amorphous Al2O3 on amorphous InGaZnO4, model's 4 O atoms bonded to three In in the amorphous InGaZnO4 in a stack by PBEsol on HSE06 geometries (remark: atoms' shifts narrowly missed their lab check; one small model of the interface) → mean initial-state ΔBE(O 1s) relative to the a-InGaZnO4 interior average -0.26 eV, lower end of the range of initial-state O 1s binding energy shifts from the average line inside the amorphous InGaZnO4 -0.45 eV, maximum O 1s binding-energy shift in the initial-state approximation, referenced to the mean in the amorphous InGaZnO4 interior -0.08 eV
Co(0001) with adsorbed CH3N(CH)CH2CN(CH)CH3 by rev-vdW-DF2 → Bader net charge Q_ads -1.02 e, work function change upon adsorption at one adsorbate per 0.85 nm² -1.67 eV, highest unscaled harmonic adsorbate frequency ω_max 3029 cm-1
gas-phase reaction GeEt2 → GeEt + Et by ωB97M-V//PBE0-D3(BJ) → bond dissociation enthalpy, ΔH_298 254.4 kJ/mol, ΔrG (298 K, 1 bar) 199 kJ/mol, ΔrG (500 K, 1 bar) 159 kJ/mol, ΔrG (700 K, 1 bar) 120 kJ/mol
planar-constrained hexagonal h-GaN with 8.33% of the cations replaced by Sb, σ = 0, single SQS configuration, Ga44Sb4N48 by LDA (remark: not checked against measurements) → ΔE relative to wurtzite 465.8 meV per formula unit
amorphous In-Ga-O with In:Ga = 3:1, O atom (bonded to 3 Ga at 1.89 to 2.04 Å), melt-quench model no. 1, without defects by HSE06 on r²SCAN geometries (remark: such values missed their lab check; a learned potential made the glass) → nuclear quadrupole coupling constant C_Q of ¹⁷O 3.41 MHz
the transition state of the gas-phase ligand exchange NbF5 + SiH2I2 → NbF4I + SiH2FI, singlet path by ωB97X-D3(BJ) → Si-F distance (forming bond) 1.81 Å, Si–F Mayer bond order (forming bond) 0.58
non-crystalline SiO2 carrying 4.1 OH per nm² of surface, surface O atom (bonded to Si, and to B of the adsorbate; 0.4 Å below the adsorbate-free surface's top heavy atom) beside the adsorbed product of the step O-H* + BCl3 → O-BCl2* + HCl, adsorbate coverage of 0.69 per nm² by r²SCAN+rVV10 (remark: one small patch, and a learned potential made the glass; the surface is metastable, as it has a lower form; the product may have lower forms) → d_O-Si 1.63 Å, d(O–B_ads) 1.33 Å
InGaZnO4 (P2/m), Si on Ga's site next to a vacancy of O, with its cations ordered, in its lowest form at each charge by HSE06 (remark: not checked against measurements) → shift of the defect formation energy on -1.5% hydrostatic volume change, q = +1, Fermi level pinned at the valence band maximum -126 meV, shift of the defect formation energy on +1.5% hydrostatic volume change, q = +1, Fermi level pinned at the valence band maximum 109 meV, E_form(ε_biax = -2%) − E_form(ε_biax = 0), (001) plane, q = +1, EF = EV -555 meV, E_form(ε_biax = +2%) − E_form(ε_biax = 0), (001) plane, q = +1, EF = EV 417 meV, change in defect formation energy at -1% strain under uniaxial stress along [100], charge state +1, Fermi level at the VBM -67 meV, change in defect formation energy at +1% strain under uniaxial stress along [100], charge state +1, Fermi level at the VBM 61 meV
interstitial O in the Si4O5N2/Si(001) interface region, 0.8 Å into the Si from interface 2, bonded to 2 Si at charge 0 by r2SCAN (remark: one site in one model; shallow levels aren't counted) → charge state stable for all Fermi levels in the Si band gap 0.00 e
bare TiN(100) surface, ordered monolayer of the thiol C4H10S (R-SH → RS* + ½ H2, R = butyl) by optB88-vdW on rev-vdW-DF2 geometries (remark: not checked against measurements; a small difference, which magnifies errors) → reaction energy ΔEr per molecule inserted into the monolayer (from 3.20 to 3.74 molecules/nm², negative if downhill) -1.3 eV, reaction energy ΔEr per molecule inserted into the monolayer (from 3.74 to 4.48 molecules/nm², negative if downhill) -1.7 eV
bare β-Si3N4(10-10), etch step Cl2(g) → Cl (on 1 N) + Cl (on 1 Si), with the surface's N-Si parted (Cl2 breaking its Cl-Cl bond), 1.32 nm² cell by rev-vdW-DF2//r²SCAN+rVV10 (remark: not checked against measurements) → relative energy of the product (separated reactants = 0) -3.77 eV
unsupported 6-cation-layer (001) slab cleaved from ferroelectric o-HfO2 (Pca21), [001] polar axis, two-sided HCl adsorption, 1 per side per 26 Å² cell, sides defined by the as-cut polarization by r²SCAN+rVV10 (remark: not checked against measurements; the film left that phase as it relaxed, and what it became depends on the search) → mean M–(μ_4-O) bond distance on the face with negative bound charge 2.19 Å, avg. O Bader charge (bound to 4 cations, negative polar face) -1.35 e, average M–OH distance for OH bridging 2 metal centers on the P− side 2.13 Å, avg. Bader partial charge of OH (bound to 2 cations, negative polar surface) -0.66 e
the reaction Al(CH2CHCH2)(N(CH3)2)2* → Al(N(CH3)2)2* + CH2CHCH2* on Al/Rh-terminated RhAl(110) by optB88-vdW//rev-vdW-DF2 (remark: the same calculation in rev-vdW-DF2 missed its lab check) → Ea from the adsorbed reactant 0.82 eV, ETS − E(gas-phase reactant) -2.47 eV
indium–iodine neutral-atom pair in isolation, lowest-lying state found, measured from the free-atom dissociation limit by scalar-relativistic MP2 (remark: not checked against measurements) → interaction potential at an internuclear distance of 2.4 Å -3.140 eV
Si_ad on Si-terminated C49-TiSi2(021), without surface reconstruction by r²SCAN + transition-state theory with r²SCAN vibrations (remark: this method missed its lab check on pure metals' adatoms; a lower path may exist; another, rearranged cut of this plane is lower; this ideal face wouldn't be stable in equilibrium) → log10 of the in-plane defect diffusivity perpendicular to [100] in cm²/s at 300 °C -11.2
Si(100)-2×1:H, with a single H on every dimer atom, reaction Si-H* + TiI4 → Si-I* + TiHI3, lateral cell area: 1.18 nm² by rev-vdW-DF2//r²SCAN+rVV10 (remark: not checked against measurements) → ΔE, separated reactants → adsorbed products 0.22 eV, overall reaction energy, separated reactants to separated products 0.88 eV, energy cost of desorbing the volatile by-product 0.67 eV
monoclinic ZrO2 (P21/c), Ge on Zr's site, charge -2, atom: O with 3 Zr at 2.10 to 2.16 Å and 1 Ge at 2.70 Å, 2.7 Å from the defect by PBEsol ΔSCF on r²SCAN geometries (remark: such values missed their lab check) → O 1s core-level shift relative to the same site in the perfect crystal -0.86 eV, O 1s core-level shift with respect to the site-averaged pristine bulk value -0.64 eV
gaseous MoH(N(SiH3)2)(CO)5 by ωB97X-D3(BJ) → μ 2.38 D
the gas-phase reaction MoH2Cp2 + SiCl(OSiH3)3 → MoH2CpCl + Si(OSiH3)3(cyclo[CHCHCHCHCH]), second reactant: a molecular model of a chloride; surface modeled: silica by ωB97M-V//ωB97X-D3(BJ) → Eckart-barrier tunneling enhancement factor at the highest saddle point at 100 °C 1, Eckart-barrier tunneling enhancement factor at the highest saddle point at 200 °C 1, Eckart-barrier tunneling enhancement factor at the highest saddle point at 300 °C 1, Eckart-barrier tunneling enhancement factor at the highest saddle point at 400 °C 1
single Mo adatom on one pseudomorphic layer of Co grown on Rh(111) by PBEsol (remark: the same calculation in r2SCAN+rVV10 missed its lab check on metal adatoms; the adatom is metastable, as it's lower once it enters or rearranges the surface; it's partly embedded in the top layer; the added element's arrangement is assumed) → adsorption energy relative to the free atom (negative = bound) -6.153 eV
polar o-ZrO2 with 6.25% of the cations replaced by Nd and 1.56% of the O sites left vacant as compensation, stress-free, one Zr30Nd2O63 SQS, homogeneous ferroelectric reversal along the tetragonal-mediated path by r²SCAN+rVV10 (remark: not checked against measurements) → transition-state energy for polarization switching, relative to the initial polar state 40.4 meV per formula unit, energy of the polarization-reversed state with respect to the starting state, for a fixed dopant arrangement 30.1 meV per formula unit, ½ΔP on switching, c-axis component 46.8 μC cm⁻²
a regular Ge-Ge bond near the interface of GeO2 on Ge(001), 1.1 Å into the Ge from interface 1, total charge 0, reaction: among the atoms of Ge-Ge + NH3, a step that breaks Ge-Ge, Ge-Ge, Ge-N and N-H and forms Ge-H, Ge-N and Ge-H by r²SCAN + harmonic transition-state theory (remark: one path at one site in one model; a more direct path may be much lower; only H's modes are counted; no tunnelling; not checked against measurements) → forward-rate isotope ratio, H over D, at T = 125 °C 6.0, forward-rate isotope ratio, H over D, at T = 400 °C 2.9, deuterium kinetic isotope effect (kH/kD) for the backward reaction at 125 °C 1.7, deuterium kinetic isotope effect (kH/kD) for the backward reaction at 400 °C 1.5
tantalum at the Σ5 (210)[001] symmetric tilt grain boundary in fcc iridium, solute concentration at the boundary of 1 atom/0.83 nm² by RPBE (remark: the same calculation in r2SCAN missed its lab check) → min E_seg vs. substitutional solute in bulk Ir (E_seg < 0: segregation favored) -0.16 eV
Li and Ti co-doped wurtzite AlN (8.33% and 16.7% of cation sites, respectively), zero stress, one Al36Ti8Li4N48 special quasirandom structure (SQS), single-domain by PBEsol (remark: not checked against measurements) → piezoelectric tensor element e33 2.11 C m⁻², piezoelectric tensor element e31 -0.57 C m⁻², piezoelectric tensor element e15 -0.24 C m⁻², effective thin-film piezoelectric coefficient e31,f -1.62 C m⁻²
Y in place of Hf paired with a vacancy of O at the 180° domain wall on (010) in polar orthorhombic (Pca21) Hf0.5Zr0.5O2, with the tetragonal pattern kept and the polar layers in register, cations ordered in planes that alternate along c, charge +1, defect at (0, 0, 0) and (-0.25, -0.25, 0.25) of the non-polar parent's cell, 3-fold O site, one defect per 53 Å² of wall, wall moving with oxygen staying in its cation tetrahedron by HSE06 on r²SCAN+rVV10 geometries (remark: not checked against measurements; the wall slides freely from some places; only estimated from the clean wall's barrier; uncorrected for its images' field, which can attract the wall) → highest overall energy barrier for domain-wall motion past the defect in the easier direction 1.213 eV, highest overall energy barrier for domain-wall motion past the defect in the harder direction 1.259 eV
tetragonal zirconium trialuminide (Al3Zr) (I4/mmm), antisite Zr on the Al sublattice, D0_23 phase, Wyckoff position with multiplicity 4 and point symmetry mmm. by RPBE + dilute-defect thermodynamics with r²SCAN vibrations (remark: not checked against measurements) → log10 ceq (per lattice site) at 400 °C, stoichiometric composition -18.3, log10 of the equilibrium defect site fraction (per lattice site) at 400 °C, 0.2 at.% Al excess -27.9, log10 of the equilibrium defect site fraction (per lattice site) at 400 °C, 0.2 at.% Zr excess -10.5
P21/c monoclinic ZrO2 with 6.25% Al and 6.25% Sc cation-site substitution and 3.12% compensating O-site vacancies, σ = 0, single SQS configuration, Zr28Al2Sc2O62 by r²SCAN+rVV10 (remark: not checked against measurements) → shortest axis of the pseudocubic unit cell 5.137 Å, bpc (apc ≤ bpc ≤ cpc) 5.177 Å, long-axis lattice parameter of the pseudocubic cell 5.273 Å
O vacancy near the interface of SiO2 on polar GaN surfaces, 1.8 Å into the amorphous SiO2 from interface 2, the N face, (000-1), of GaN against SiO2, at a site bonded to 1 Ga + 1 Si by HISS (remark: one site in one model; a metastable level in HSE06; the defect moves or rebonds away from this site; not converged with the cell's size; the same calculation in HSE06 missed its lab check) → (+2/+1) charge transition level above the VBM of GaN 3.07 eV, (+1/0) charge transition level above the VBM of GaN 1.62 eV
rock-salt niobium monocarbide (Fm-3m) by RPBE (remark: not checked against measurements) → squared free-carrier (Drude) plasma energy 54.2 eV²
aqueous cleavage of the Si-P bond of SiH2(OH)-PH2 (a cluster model of phosphorus-doped silicon) by OH⁻, 3 additional explicit water molecules, 1 M etchant, associative mechanism by r²SCAN-D4/SMD//B3LYP-D4 (remark: this method missed its lab check; the change with temperature is unreliable) → log₁₀(k_TST/s⁻¹) per bond (80 °C, [etchant] = 1 M) 4.5
F adatom on MnP-type PdSi(010), one per surface cell, periodic surface cell of 137 Å² by PBEsol + Boltzmann transport (remark: the same calculation in r2SCAN missed its lab check on pure metals) → surface diffuseness 1 − p (0 = fully specular) 0.609, resistivity increase due to surface scattering times film thickness, per surface, for thick films, averaged over the direction of current flow 14.25 μΩ cm nm, Δρ·d per surface, thick-film limit, I ∥ [100] 11.26 μΩ cm nm, Δρ·d per surface, thick-film limit, I ∥ [001] 17.22 μΩ cm nm, cross section for diffuse scattering per defect 23.5 Å², defect-induced increase in the resistivity-thickness product, scaled to a defect density of 1 nm⁻² 5.50 μΩ cm nm
the gas-phase reaction Rh(Me-amd)3 + NH3 → Rh(NH2)(Me-amd)2 + HMe-amd, Me-amd: N,N'-dimethylacetamidinato by ωB97M-V//PBE0-D3(BJ) (remark: not checked against measurements; the saddle lies below the separated products; the reactants first form a complex; the barrier from the reactants' complex may be much higher) → enthalpy of activation at 298 K (one step, relative to separated reactants) -29.4 kJ/mol, ΔG^‡ at 298 K, 1 bar for one step, referenced to isolated reactants 27 kJ/mol, ΔG^‡ at 500 K, 1 bar for one step, referenced to isolated reactants 63 kJ/mol, ΔG^‡ at 700 K, 1 bar for one step, referenced to isolated reactants 98 kJ/mol